Calculated properties

According to vdW-DF-cx, a silicon substitutional on aluminum in cubic intermetallic LiRhAl<sub>2</sub> (space group Fm-3m, #225) (1 in 16) (remark: doubtful: it includes the strain energy of another functional's geometry) has a substitution energy of 0.22 eV.

According to AM05, an aluminum substitutional on nickel in ilmenite NiTiO<sub>3</sub> (space group R-3, #148) (1 in 8) (remark: doubtful: it includes the strain energy of another functional's geometry) has a substitution energy of -5.27 eV.

At the MACE-MPA-0 (machine-learned potential) level, O substituting for N in GaAlNP (space group P3m1) (1 in 9) shows a substitution energy of -1.94 eV.

According to LDA, F substituting for O (site 1 of 2) in Rb3TaO8 (space group I-42m) (1 in 16) has a substitution energy of -1.90 eV.

According to SevenNet-l3i5 (machine-learned potential), a copper substitutional on zinc in rhombohedral MgZnSe<sub>2</sub> (magnesium zinc selenide) (space group R-3m, #166) (1 in 7) has a substitution energy of 1.14 eV.

At the rVV10 level, a selenium substitutional on tellurium (site 2 of 3) in trigonal Pt4 S1 Te7 (space group P3, #143) (1 in 21) shows a substitution energy of 0.11 eV.

According to PBEsol, an oxygen substitutional on nitrogen (next to 1 Ge and 3 Si) in orthorhombic Ge1 N4 Si2 (space group Imma, #74) (1 in 16) has a substitution energy of -0.81 eV.

At the SevenNet-l3i5 (machine-learned potential) level, Lu substituting for Ba (site 1 of 3) in Ba3CdF8 (space group Pm) (1 in 6) shows a substitution energy of -1.03 eV.